With PW91, we obtain for strontium thioindate (SrIn2S4) (space group Cccm) (+1.5% shear deformation between [010] and [100]) a hole mass (harmonic mean over directions) of 0.961 m_e.
With EAM (force field), we obtain for Cu2AuAg (space group Pmm2) a volume of 14.7 Å³/atom.
Calculations on Nb2W2As3P5 (space group Cm) (+2% uniaxial strain along [010]) with r2SCAN meta-GGA (remark: doubtful: the average over energy may be far from the value at the Fermi level itself, and can even change the other way) yield a density of states within about 0.4 eV of the Fermi level of 0.298 states/eV per atom.
Calculations on Ga3SbAs2 (space group I-4m2) with PBEsol0 yield a calculated smallest direct gap of 1.399 eV.